First-principles data

With rev-vdW-DF2, we obtain for the reaction Ir(C2H4)2(Cp)* → Ir(cyclo[CCHCHCHCH])(C2H4)2* + H* on Ir(211) precovered with 7.7 CO per nm² (cell cross-section 1.82 nm^2) (remark: this method missed its lab check on clean surfaces' barriers; the barrier may be far too high, as the top wasn't joined to the reactant; any barrier to entering the layer is left out; no saddle, as the path falls straight to the products) a barrier along the proposed path, relative to the gas-phase reactant of -0.54 eV.